Computed values

## monoclinic Zn₂P₂O₇ (#15)
r2SCAN results
E_ST (hole): 0.69 eV
self-trapped hole level depth: 2.42 eV